First-principles data

At the rev-vdW-DF2 on r2SCAN+rVV10 geometries level, the reaction Y-O + NH3 → Y-NH2 + H-O of one molecule with one Y-O bond in Y2O3 glass (at one 2.16 Å bond picked as typical, with the attacked Y bonded to 6 O, and the leaving O to 4 Y at angles of 87°, 100° and 105° to the bond) (remark: barely checked against measurements; a learned potential made the glass; other bonds change too; probably about 0.2 eV too low, to judge by coupled cluster on molecules; the search is unsure in glasses with a metal; the attacked bond doesn't fully break; includes a lasting rearrangement of the glass) shows a reaction barrier measured from the free molecule and the empty glass of 1.67 eV. According to BEEF-vdW on rescaled rev-vdW-DF2 geometries, a layer of atomic N on the Al-terminated γ-TiAl(110) surface (indices of the four-atom cell, 4.4 N atoms/nm²) (remark: the same calculation in rev-vdW-DF2 missed its lab check on pure metals) has a mean adsorption energy per adsorbed N atom with respect to gaseous NH3 minus 3/2 H2, negative = exothermic of -0.74 eV. According to r²SCAN, an O atom (bonded to 2 In and 1 Ga; 2.80 Å from the defect) at an O vacancy with one H 4.3 Å away (charge -1; as H on metal; the missing O was bonded to 1 In and 2 Ga; the metals nearest to the vacant site are Ga at 1.6 Å, Ga at 1.7 Å, In at 1.8 Å, Ga at 2.7 Å and Ga at 4.2 Å) in amorphous In-Ga mixed oxide with a molar In-to-Ga ratio of 1:1 (remark: such values missed their lab check; a learned potential made the glass; metals trap two of the electrons, and in HSE06 such forms are almost never as stable as charge +1) has a C_Q(¹⁷O) of 3.52 MHz and an electric field gradient asymmetry parameter of 0.77. According to rev-vdW-DF2, the reaction cyclo[CH2CH2CH2CH2CH2CH]* → cyclo[CH2CH2CH2CH2CHCH]* + H* on Pt(111) (remark: not checked against measurements) has a reaction energy for separately adsorbed reactants and products of -0.14 eV. At the r2SCAN+rVV10 level, one CO molecule in As2Se3 glass (at one cell's bottleneck, centred 2.23 Å from the nearest atom of the undisturbed glass, closest contact C to Se 3.00 Å, at the transition state) (remark: a learned potential made the glass; a lower path may be missing) shows an overall charge on the molecule by Bader partitioning of -0.10 e, a molecular bond length of 1.141 Å, a maximum displacement d_max of any glass atom of 2.30 Å and a distortion energy of the glass matrix of 0.73 eV. According to HSE06 on r2SCAN geometries, a Zn atom (bonded to 4 O; 3.30 Å from the defect) at an O vacancy (charge 0; the missing O was bonded to 1 Ga and 2 Zn; nearest metals Zn at 1.6 Å, Ga at 1.6 Å, Zn at 2.1 Å, Zn at 3.3 Å and Ga at 3.3 Å) in amorphous In-Ga-Zn-O (In:Ga:Zn = 1:1:2) (remark: such values missed their lab check; a learned potential made the glass; includes a lasting rearrangement of the glass) has a ⁶⁷Zn C_Q of 21.3 MHz. According to DD-RSH-CAM, K on Ge's site in cristobalite-like GeSe2 [I-42d] (remark: this charge state isn't settled) has a nearest-neighbour K–Se distance, charge state +3 of 3.13 Å, a magnitude of the K displacement from its lattice site for defect charge +3 of 2.29 Å, a nearest-neighbour K–Se distance, charge state +2 of 3.09 Å, a magnitude of the K displacement from its lattice site for defect charge +2 of 2.29 Å, a nearest-neighbour K–Se distance, charge state +1 of 3.09 Å and a magnitude of the K displacement from its lattice site for defect charge +1 of 2.57 Å. According to PBEsol ΔSCF on r2SCAN geometries, the Li-S pair (Li_{Ga}–S_{O}) in monoclinic gallia (charge -2, on the O site with 3 Ga at 1.84 to 1.94 Å and the Ga site with 4 O at 1.84 to 1.87 Å, atom: Li with 3 O at 1.82 to 1.87 Å and 1 S at 2.27 Å, part of the defect) (remark: such values missed their lab check, which had only other elements) has a ΔE_B(Li 1s) relative to Li_Ga (q = -2) of -0.76 eV. At the transition-state theory on r2SCAN+rVV10 level, a single Co adatom on Mo(110) with 0.25 ML Ge substituted into the top layer (remark: not checked against measurements; the added element's arrangement is assumed; the prefactor is assumed, and may be tenfold off) shows an exchange rate per path with a surface atom at 25 °C of 22000 s⁻¹, an exchange rate per path with a surface atom at 100 °C of 940000 s⁻¹, an exchange rate per path with a surface atom at 250 °C of 6.7e+07 s⁻¹ and an exchange rate per path with a surface atom at 400 °C of 7.2e+08 s⁻¹. At the r2SCAN ΔSCF on r2SCAN+rVV10 geometries level, a Cl atom (in AlCl; bonded to Al) of the adsorbed product of the step O-H* + O-AlMeCl* → (O)2AlCl* + CH4 (earlier: AlMe2Cl monomer binds at O-H and loses Me as CH4) on amorphous Ta2O5 bearing 4.7 OH groups per square nanometer (coverage 0.79 per nm²) (remark: its lab check passed, but had no case like this; one small patch, and a learned potential made the glass; the surface is metastable, as it has a lower form; the product may have lower forms) shows a Cl 2p3/2 core-level binding energy (CLBE, from the surface's pre-adsorption vacuum level, aligned to one measured peak) of 204.22 eV. At the optB88-vdW//rev-vdW-DF2 level, HCHO* dissociation to CH2* + O* on the RuAl(110) surface exposing both Al and Ru (remark: not checked against measurements) shows a reaction energy for separately adsorbed reactants and products of -0.81 eV. At the GGA-PBEsol level, a single W adatom on Cu(111) with 0.25 ML Cr substituted into the top layer (remark: functionals disagree on its spin; the added element's arrangement is assumed) shows an adatom–Cu bond length (shortest) at the lowest-barrier diffusion transition state of 2.31 Å, an adatom height at the transition state of the easiest hop, relative to the clean surface's outermost atom of 1.51 Å, a Bader charge at the transition state of the lowest-barrier hop of 0.09 e and an adatom spin moment magnitude (Hirshfeld) at the lowest-barrier hopping saddle point of 1.93 μ_B. At the PBEsol on rescaled r2SCAN geometries level, an excess chlorine atom in a-W2C (mean over cells, most stable site half filled in equilibrium with ideal Cl2 gas) (remark: not checked against measurements; a most stable site has a host atom moved to another place, and a lower one may have been missed; a site's energy may be too low, if the glass itself settled; a learned potential made the glass) shows a base-10 logarithm of the gas pressure in bar at 25 °C of 60.7, a base-10 logarithm of the gas pressure in bar at 100 °C of 50.5 and a base-10 logarithm of the gas pressure in bar at 400 °C of 32.2. At the r2SCAN+rVV10 level, a surface Ru atom (bonded to O and 9 Ru, and to Zn of the adsorbate; 1.2 Å below the adsorbate-free surface's top heavy atom) beside intact adsorbed ZnEt2 on Ru(0001) with one hcp-bound O atom per four top-layer Ru atoms (2×2 periodicity) (coverage 0.57 per nm²) (remark: at best metastable, as a reacted form is lower) shows a Ru–O bond length of 2.03 Å, a length of the shortest ruthenium–ruthenium bond of 2.54 Å, a longest Ru–Ru bond of 2.86 Å and a bond length between surface Ru and adsorbate Zn of 2.95 Å. According to r2SCAN with half a core hole, an O atom (neighbours Ga at 1.84 Å (which has 4 O), Ga at 1.91 Å (5 O), Ga at 1.98 Å (5 O)) in amorphous Ga-Zn oxide (Ga:Zn = 5:1) (defect-free, quenched sample 5, 1 eV broadening, energy scale calibrated to ZnO's measured peak) (remark: such values missed their lab check; a learned potential made the glass) has a photon energy at which the O K-edge absorption cross section first reaches 0.25 Mb of 532.93 eV, an E_centroid (O K-edge XAS, 528–548 eV) of 539.32 eV, an O K-edge XAS peak position (1st of 2 peaks) of 534.9 eV and an E_peak (O K-edge XAS, 2nd of 2 peaks) of 544.8 eV. According to LAK on r2SCAN geometries, an O atom (bonded to 4 Zn at 1.96 to 2.05 Å) (the lower in coupling of 2 such) in amorphous Ga-Zn mixed oxide with a molar Ga-to-Zn ratio of 1:5 (defect-free, quenched sample 6) (remark: such values missed their lab check; a learned potential made the glass; the sign means little, as η is near 1) has a C_Q(¹⁷O) of -2.04 MHz.